Simulation summary

At the rev-vdW-DF2 level, HfPtS4 in P2/m (-1.2% biaxial strain in the (100) plane) shows an energy relative to the unstrained cell of 2.882 meV/atom and a mean in-plane stress, positive in tension of -1.790 GPa.
At the revPBE+D3 level, wurtzite aluminum nitride in P6$_{3}$mc (ε = -4.5% along [11$\bar{2}$0], all other strain components zero) (remark: doubtful: it includes the strain energy of another functional's geometry) shows an energy relative to the unstrained cell of 6.739 meV/atom.